First-principles data

wurtzite AlN (space group P63mc), Hf on Al's site next to Ti on Al's site, charge -1, spin 3/2, about C1 symmetry, nucleus: Al with 4 N at 1.85 to 1.92 Å, 2.93 Å from the atom with the most spin by DD-PBE0 on HSE06 geometries (remark: the ground state is unsure) → quadrupole coupling eQVzz/h of ²⁷Al -4.36 MHz, net spin on the atom (in its Voronoi cell) 0.115 electrons